[r²SCAN+rVV10] SnGe9 (P-1): ρ_calc = 5.41 g cm⁻³, energy above the lowest-energy combination of other phases = 17 meV atom⁻¹, cohesive energy Ec = 3.98 eV atom⁻¹
[DFT-HSE06] NbSbO₅ (P1̄): calculated direct gap Eg^dir = 4.27 eV, calculated electronic band gap Eg with SOC included = 4.13 eV
[DFT-r2SCAN] Mg₂ZnTe₃O₁₂ (P3̄1m): ρ_calc = 5.55 g cm⁻³, energy above the lowest-energy combination of other phases = 70 meV atom⁻¹, cohesive energy Ec = 4.08 eV atom⁻¹
[HSE06+D3] SrCa₂Sn₃Te₆ (P3̄m1): net spin moment = 0.00 μ_B/atom
[DFT-HSE06] Al₈OsW₁₁O₄₈ (P2): calculated direct gap Eg^dir = 2.51 eV, calculated electronic band gap Eg with SOC included = 2.51 eV
[r²SCAN+rVV10] ordered Ba₀.₆₂₅Sr₀.₃₇₅CaSi (P4mm): net spin moment = 0.00 μ_B/atom
[DFT-r2SCAN] Lu₆Pt₁₄Cu₇Be (P1̄): calculated E_gap = 0.00 eV
[DFT-r2SCAN] LaY₂Pt₉ (R3̄m): K0 = 185 GPa
[DFT-r2SCAN] K₂BaO₂ (P3̄m1): formation energy from the elements = -1.76 eV atom⁻¹
[r²SCAN+rVV10] terbium pyrogermanate (P1): formation energy from the elements = -2.89 eV atom⁻¹
[r²SCAN+rVV10] MgNiSc₂Te₄ (Fd3̄m): K0 = 51 GPa
[DFT-HSE06] ordered ScTa₀.₅Nb₀.₅Si₂O₈ (P4̄m2): calculated electronic band gap Eg with SOC included = 4.49 eV